DFT results

1. Co–H bond scission of CoH* to Co* + H* over Co(0001): harmonic transition-state theory on r²SCAN+rVV10//rev-vdW-DF2 (remark: the same calculation in rev-vdW-DF2 missed its lab check on barriers; the saddle is mainly another motion than the bond's breaking) log10 k<sub>fwd</sub> (s⁻¹) at 200 °C 11.9, log10 k<sub>fwd</sub> (s⁻¹) at 300 °C 12.1, log10 k<sub>fwd</sub> (s⁻¹) at 400 °C 12.3, base-10 logarithm of the per-site reverse rate constant in s⁻¹ at 300 °C and unit coverages 9.5
2. NbI<sub>5</sub> (P-1): r²SCAN+rVV10//rev-vdW-DF2 (remark: not checked against measurements; has imaginary modes) formation energy per atom (from solid Nb and I₂ gas) -0.86 eV/atom
3. Al (Fm-3m), free-standing 1.15 nm thick (111) film, 5 atomic layers, with 7.3 F atoms/nm² adsorbed in an ordered layer on the top face, 300 K, current along [1-21]: DFT-r2SCAN (remark: not checked against measurements) Sharvin conductance per unit width 16.2 G₀/nm, area-specific ballistic conductance G<sub>bal</sub>/A 1.09 ×10¹⁵ S/m², Sharvin conductance per unit area relative to the bulk value 0.767, σ/σ<sub>bulk</sub> (same constant τ) 0.549, ballistic conductance normalised by that of the bare film for the same transport direction 0.764
4. amorphous Si<sub>3</sub>N<sub>4</sub> film surface with NH<sub>2</sub> and NH site densities of 4.3 and 4.3 nm⁻², respectively, reaction N-H* + MoCl5 → N-MoCl4* + HCl at a full inhibitor layer of butylamine (bound by BuNH2 → C4H11N*; 1.7 per nm²), 1.16 nm² supercell, gas pressure 10 Pa: transition-state theory on optB88-vdW//r²SCAN+rVV10 (remark: not checked against measurements; its edge-sharing tetrahedra may be unusually reactive; one patch of a glass that a learned potential made; the separated products may be too high; the slab has a lower form; with estimated vibrations) log10 k<sub>des</sub> (k<sub>des</sub> in s⁻¹) for the gaseous product at 400 °C 12.6
5. a-InGaZnO (In:Ga:Zn = 4:1:1), O atom (bonded to 3 In and 1 Zn; 3.35 Å from the defect) at an O vacancy (charge 0; the missing O was bonded to 2 In and 2 Ga; nearest metals Ga at 1.5 Å, Ga at 1.7 Å, In at 2.3 Å, In at 2.4 Å and Ga at 3.4 Å): LAK on r²SCAN geometries (remark: such values missed their lab check; a learned potential made the glass; the structure isn't a minimum in HSE06) electric quadrupole coupling constant C_Q of the O-17 nucleus -2.22 MHz
6. OH-terminated α-cristobalite SiO<sub>2</sub>(101) bearing 4.9 single Si–OH groups per square nanometer, C atom (in C4H13N2Zr; bonded to 3 H and N; C-N 1.44 Å) of the adsorbed product of the step O-Zr(NMe2)3* → O-ZrH(NMe2)2* + MeN=CH2 (earlier: Zr(NMe2)4 binds at O-H and loses NMe2 as HNMe2), coverage = 0.61/nm2: r²SCAN+rVV10 (remark: the product may have lower forms) shortest C–H bond 1.10 Å, length of the longest carbon–hydrogen bond 1.11 Å, perpendicular height above the outermost heavy atom of the adsorbate-free substrate 3.3 Å
7. the reaction Al(N(CH3)2)(EtCp)* → Al(EtCp)* + N(CH3)2* on Al/Ni-terminated NiAl(110): rev-vdW-DF2 (remark: this method missed its lab check) reaction barrier measured from the adsorbed reactant 0.69 eV
8. non-crystalline In-Ga oxide of metal composition In:Ga = 1:1, O atom (bonded to 2 In and 2 Ga; 2.76 Å from the defect) at an O vacancy holding one H (charge +1; as H on metal; the missing O was bonded to 1 In and 2 Ga; nearest metals Ga at 1.8 Å, In at 2.0 Å, Ga at 2.7 Å, Ga at 3.0 Å and In at 3.2 Å): LAK on r²SCAN geometries (remark: such values missed their lab check; a learned potential made the glass) electric quadrupole coupling constant C_Q of the O-17 nucleus -2.79 MHz